Computed values

Ca₃Ag₂Sn₂P₄ in P-3m1 by hybrid DFT (HSE06) → calculated Eg^SOC 0.00 eV
Ta₂P₃Se₈ in Pbam by hybrid DFT (HSE06) → calculated Eg^SOC 0.00 eV
Ag₂BiSbTe₄ in I-4m2 by hybrid DFT (HSE06) → calculated Eg^SOC 0.00 eV
LiRa₄Sb₃O₁₂ in Im-3m by hybrid DFT (HSE06) → calculated Eg^SOC 3.24 eV
Mg₄IrPdGe₂ in P-6m2 by DFT (r2SCAN) → calculated Eg^SOC 0.00 eV
Ba2MgPt4Sn3 in P-4m2 by DFT (r2SCAN) → calculated Eg^SOC 0.00 eV
Hf₄In₅Al₂ in P2/m by DFT (r2SCAN) → calculated Eg^SOC 0.00 eV
Cr₂RhIr in I4/mmm by DFT (r2SCAN) → calculated Eg^SOC 0.00 eV
Ca₅Rh₂Au in I4/mcm by DFT (r2SCAN) → calculated Eg^SOC 0.00 eV
Rh₂IrPt in P4/mmm by DFT (r2SCAN) → calculated Eg^SOC 0.00 eV
Ti₆GaSn in Pm-3 by DFT (r2SCAN) → calculated Eg^SOC 0.00 eV
Y₆Au₂Se₃S in C2/m by hybrid DFT (HSE06) → calculated Eg^SOC 0.00 eV